First-principles data

Selenium incorporated on the tellurium sublattice (site 3 of 3) in La6GeTe5 [C2/m, no. 12] (1/15 substitution) was studied in PET-OMAD-S (machine-learned potential), where its ΔE_sub equals -0.83 eV.
A (10-10)-oriented surface of PdPtSb2 [P-3m1, no. 164] (3.6 Å thick layer) was studied in DFT (PBEsol), where its E_surf equals 0.77 J/m².
Within DFT (r2SCAN), a neutral zinc vacancy (site 1 of 3) in MgZnSe2 [Cm, no. 8] (calculated in a cell of 24 atoms) is found to have a net μ_spin per cell of 2 μB and a highest spin magnetic moment among all atomic sites of 0.379 μB.
Within mBEEF, TiTe4 [P4/mcc, no. 124] is found to have a calculated energy band gap of 0.00 eV.
NbMoAs3 [Cm, no. 8] was studied in DFT (r2SCAN), where its mean Mo–neighbor distance (6 nearest neighbors) equals 2.578 Å and its mean Nb–neighbor distance (6 nearest neighbors) equals 2.615 Å.
Al5Se8 [F-43m, no. 216] was studied in hybrid DFT (HSE06), where its calculated energy band gap equals 0.00 eV.
Within PET-OMat-S (machine-learned potential), a neutral zirconium-on-hafnium antisite defect in Hf2ZrTiSi8 [C222, no. 21] (vs. pure elements, 24 atoms/cell) is found to have a defect formation energy of -0.21 eV.
Within DFT (PBEsol), MoZr2N3 [P21/m] is found to have a transverse sound velocity vt of the polycrystalline aggregate of 4.252 km s⁻¹ and a Debye temperature derived from elastic moduli of 632.8 K.
A neutral Rh-on-Pd antisite in Y3RhPd2In2Sn [Cm] (27-atom cell) was studied in DFT (PBEsol), where its density of states within about 0.4 eV of the Fermi energy equals 0.648 states/eV per atom.
When undoped BaSi2 (orthorhombic BaSi2 type, Pnma) is measured, the band gap is 1.3 eV (300 K, indirect). Within hybrid DFT (HSE06), iridium incorporated on the silicon sublattice (site 2 of 3) in barium silicide [Pnma, no. 62] (1/16 substitution) is found to have a calculated largest gap near EF of 0.280 eV and a calculated HOMO-LUMO gap of 0.000 eV.
Within DFT (r2SCAN), a (11-20)-oriented surface of Ba2Zn2O2SeTe [P3m1, no. 156] (6.3 Å thick layer) is found to have an E_surf of 0.46 J/m².
SrHgSn [Cmc21, no. 36] was studied in hybrid DFT (HSE06), where its density of states within about 0.4 eV of the Fermi energy equals 0.096 states/eV per atom.
Potassium incorporated on the barium sublattice in Ba2SrMgO [P4/mmm, no. 123] (1/12 substitution) was studied in hybrid DFT (HSE06), where its density of states within about 0.4 eV of the Fermi energy equals 0.593 states/eV per atom.
Sr2HfZrO6 [I4/m, no. 87] was studied in MS-B86bl, where its effective mass of electrons equals 0.65 m₀.
Niobium incorporated on the tantalum sublattice (site 2 of 2) in TaZn3 [P63/mmc, no. 194] (1/12 substitution) was studied in hybrid DFT (HSE06), where its density of states within about 0.4 eV of the Fermi energy equals 0.256 states/eV per atom.
A (1 0 0)-oriented surface of Fe5Co3 [I4/mmm, no. 139] (5.9 Å thick layer) was studied in DFT (PBEsol), where its density of states within about 0.2 eV of the Fermi energy equals 0.831 states/eV per atom, its DOS spin polarization near EF equals -45.54 % and its highest spin magnetic moment among all atomic sites equals 2.819 μB.